Calculated properties

PtGe2 in P-1, neutral Pt vacancy, 36-atom cell; HSE12s; density of states within about 0.4 eV of the Fermi energy: 0.344 states/eV per atom
P2TaTi in Pc; r²SCAN; density of states within about 0.4 eV of the Fermi energy: 0.622 states/eV per atom; excess enthalpy over a mechanical mixture of I41md TiP and I41md TaP: 15.22 meV per atom
Ti4Ga2AlGe5 in C2, Zr substituting for Ti (12-fold site), 1 in 16; PBEsol; density of states within about 0.4 eV of the Fermi energy: 0.447 states/eV per atom
LaOPTi in P4/nmm, Y_La, 1/8 substitution; r2SCAN+SOC; density of states within about 0.4 eV of the Fermi energy: 0.446 states/eV per atom
Al4Cu in I4/mmm, Si_Al (next to 12 Al), 1/20 substitution; PBEsol; density of states within about 0.4 eV of the Fermi energy: 0.331 states/eV per atom
La3CoAl3Sn2 in P31m, neutral La vacancy, 27-atom cell; PBEsol; density of states within about 0.4 eV of the Fermi energy: 0.582 states/eV per atom
CoPd7 in Fm-3m, Ag_Pd (next to 2 Co and 10 Pd), 1/28 substitution; PBEsol; density of states within about 0.4 eV of the Fermi energy: 1.432 states/eV per atom; DOS spin polarization near EF: -40.96 %; total magnetic moment per cell: 18.13 μ_B; maximum atom-resolved spin moment: 2.197 μ_B
Au3Cu8 in C2/m, V_Cu⁰ (site 3 of 4), 33-atom host supercell; vdW-DF2; density of states within about 0.4 eV of the Fermi energy: 0.296 states/eV per atom
NbO8TaTi2 in Cm, N_O (site 1 of 8), 1/32 substitution; r²SCAN; density of states within about 0.4 eV of the Fermi energy: 0.427 states/eV per atom
Hf2N3Ti in P2_1/m, Zr_Hf (site 1 of 2), 25% Zr-doped; rMS-RPBEl; density of states within about 0.4 eV of the Fermi energy: 0.351 states/eV per atom
Ge2Li9Si in Immm; optPBE-vdW; density of states within about 0.4 eV of the Fermi energy: 0.343 states/eV per atom; excess enthalpy over a mechanical mixture of Fm-3m Li3Ge and Fm-3m Li3Si: 0.098 meV per atom
ordered Sr0.375Ca0.625 in R-3m, V_Ca⁰ (site 1 of 3), 32-atom host supercell; r2SCAN+D3(BJ); density of states within about 0.4 eV of the Fermi energy: 1.132 states/eV per atom
ordered Ba0.25Ca0.75Al2 in P3m1, V_Ca⁰ (next to 12 Al and 4 Ca), 36-atom host supercell; PBEsol; density of states within about 0.4 eV of the Fermi energy: 0.509 states/eV per atom
Au3Mn2 in Fmmm, Mn_Au⁰ (14-fold site), 30-atom host supercell; PBEsol; density of states within about 0.4 eV of the Fermi energy: 0.563 states/eV per atom; DOS spin polarization near EF: -9.88 %; total magnetic moment per cell: 4.317 μ_B; maximum atom-resolved spin moment: 3.907 μ_B
CNZr2 in P3m1; MS-B86bl; density of states within about 0.4 eV of the Fermi energy: 0.246 states/eV per atom
Co3RuSc4 in P4/mmm, Lu_Sc (next to 8 Co), 1/16 substitution; PBEsol (remark: doubtful); density of states within about 0.4 eV of the Fermi energy: 0.618 states/eV per atom
AgInS2 in Pmn21, Te substituting for S (next to 1 Ag and 3 In), 1 in 16; HSE06; density of states within about 0.4 eV of the Fermi energy: 0.016 states/eV per atom
InMo5V6 in Immm; r²SCAN; density of states within about 0.4 eV of the Fermi energy: 0.767 states/eV per atom
AlAuLa in Imm2, La_Au⁰, 24-atom host supercell; r2SCAN+SOC; density of states within about 0.4 eV of the Fermi energy: 0.648 states/eV per atom
NbFe8Al3 in P3m1, neutral Al vacancy (next to 3 Al, 12 Fe and 1 Nb), 36-atom cell; r²SCAN; density of states within about 0.4 eV of the Fermi energy: 0.691 states/eV per atom; DOS spin polarization near EF: -19.53 %; total magnetic moment per cell: 50.92 μ_B; maximum atom-resolved spin moment: 2.520 μ_B
Al6Ru5 in C2/m; BEEF-vdW; density of states within about 0.4 eV of the Fermi energy: 0.767 states/eV per atom
ordered Sr0.25Ca0.75Cu in P3m1, Ta_Ca (site 3 of 3), 1/12 substitution; r²SCAN; density of states within about 0.4 eV of the Fermi energy: 0.656 states/eV per atom
LaPd6Y in P4/mmm; r²SCAN; density of states within about 0.4 eV of the Fermi energy: 0.354 states/eV per atom
HfNi9Si2 in P4/mmm; optB88-vdW; density of states within about 0.4 eV of the Fermi energy: 0.564 states/eV per atom